DFT results

formula; system; method; shortest C_ads–Ge_surf bond distance [Å]; largest adsorption-induced change in C-C bond length [Å]; largest Δr(C–H) upon adsorption [Å]
C2H4 adsorbed on bare Ge(100), with buckled dimers (p(2×2)); coverage 0.78 per nm², intact; r2SCAN+rVV10; 2.02; 0.212; 0.008